Ti2TaNbAl10Hg2 (Pmm2), far pair / optB88-vdW / density of states within about 0.4 eV of the Fermi level 0.503 states/eV per atom
ordered InSe$_{0.75}$S$_{0.25}$ (P2/m, #10) / r2SCAN+rVV10 / hole mass (harmonic mean over directions) 0.290 m_e
(110) Sc$_2$NiAg surface (P4/mmm, #123), thickness t = 4.5 Å / DFT (LDA) (remark: doubtful: it includes the strain energy of another functional's geometry) / surface energy 1.3 J/m2
pyrochlore indium germanate, $\mathrm{Re_{Ge}}$ defect, site fraction 1/8 / HSE12s (remark: doubtful: differences from other cells or methods may come from unequal k-meshes, smearings or other settings) / largest spin moment on one atom 1.746 μB